We ran r2SCAN+U on Rb3CoO4 in Imm2 and found that its electron effective mass along [010] is 4.6 m_e, its conduction-band effective mass along a is 5.0 m_e and its me* along c is 6.9 m_e.
We ran r2SCAN on La3Pd2ZnIn3 in P-62m, #189 and found that its magnitude of the Pd quadrupole coupling constant is 248 MHz, its highest-frequency Pd NQR line is 74.3 MHz, its electric field gradient Vzz at Zn is -1.68 ×10²¹ V/m², its (Vxx − Vyy)/Vzz at the Zn site is 0.00, its magnitude of the Zn quadrupole coupling constant is 4.96 MHz and its highest-frequency Zn NQR line is 1.49 MHz.
We ran r2SCAN on Na6Au7Cd16 in Fm-3m, #225 and found that its mean Bader charge on sodium atoms is 0.80 e, its mean Bader charge on gold atoms is -0.98 e and its mean Bader charge on cadmium atoms is 0.13 e.
When PtCu5Ga2 in Pbam, #55 is calculated with r2SCAN, the free-carrier plasma energy without interband screening is 5.86 eV, the minimum unscreened ħω_p over polarizations is 5.68 eV, the lowest plasmon excitation energy is 16.50 eV, the localised surface plasmon Q factor (−ε1/ε2) for 633 nm light is 0.70, the total solar absorptance of an opaque surface is 27 % and the T_vis of a 10 nm film is 31 %.